Formula	Space group	Case	Method	ΔE_f [eV]
rhombohedral Sc₄CoZnGa₂	R-3m	neutral cobalt antisite on the zinc site (Co_Zn), 32-atom cell, chemical potentials of the pure elements	r2SCAN+rVV10	0.21
rhombohedral GaAl₆P₄As₃	R3m	neutral gallium antisite on the phosphorus site (Ga_P) (site 4 of 4), 42-atom cell, chemical potentials of the pure elements	r2SCAN meta-GGA	3.77